Calculated properties

Task: estimate the r2SCAN + SOC result for B2 CaCd (r2SCAN structure).
Answer: ρλ at constant λ 10.8 ×10⁻¹⁶ Ω m²